According to PBEsol, LuKO2 (lutetium potassium oxide) [R-3m] has a calculated band gap of 0.80 eV. At the BEEF-vdW level, intermetallic TaNbV2Al2 [Imm2] shows a density of states within about 0.4 eV of the Fermi energy of 0.890 states/eV per atom and a ΔH_mix relative to TaVAl (Imma) and NbVAl (Imma) of 1.419 meV/atom.